DFT results

Calculations on Rb2ZrI6O18 (R-3) with r2SCAN+SOC yield a r2SCAN gap with the coupling of 3.79 eV.

Calculations on Ga2PdI8 (C2/m) with r2SCAN+SOC yield a r2SCAN gap with the coupling of 1.15 eV.

With r2SCAN+SOC, we obtain for ordered Sr0.5Ca0.5S3 (C2) a r2SCAN gap with the coupling of 1.29 eV.

With r2SCAN+SOC, we obtain for KCl5 (Cm) a r2SCAN gap with the coupling of 2.54 eV.

Calculations on C14H11Br2N3O2 (P-1) with r2SCAN+SOC yield a r2SCAN gap with the coupling of 2.72 eV.

Calculations on Rb2PO3 (C2/m) with r2SCAN+SOC yield a r2SCAN gap with the coupling of 4.57 eV.

With r2SCAN+SOC, we obtain for CeBa2GeO6 (Fm-3m) a r2SCAN gap with the coupling of 2.19 eV.

With r2SCAN+SOC, we obtain for TaFr2SCl5 (I4mm) a r2SCAN gap with the coupling of 2.56 eV.